Calculated properties

At the PET-OMat-S (machine-learned potential) level, the Li-Y-Hf-Zr compound LiYHfZr [P3m1] shows an elastic stiffness coefficient c44 of 12.83 GPa and a Poisson's ratio from the Hill-averaged bulk and shear moduli of 0.315.
At the PBE+D3(BJ) level, an isolated sheet of Sn2GeSe6 [R-3] (number of layers: 3) shows a cleavage energy of 0.39 J/m2.
According to revPBE, the (111) facet of Mo [Im-3m] (film thickness 4.5 Å) (remark: doubtful) has a density of states N(E) averaged over approximately EF ± 0.2 eV of 0.648 states/eV per atom.
According to DFT (PBE), O substituting for N (site 4 of 4) in WMo7N8 [P2/m] (6.25% O) has a lattice parameter along the a axis of 4.956 Å, a lattice parameter b of 2.861 Å, a c lattice constant of 11.47 Å, an average nearest-neighbor distance at the 6-coordinate dopant site of 2.244 Å and a relative variation of the volume per atom of 0.420 %.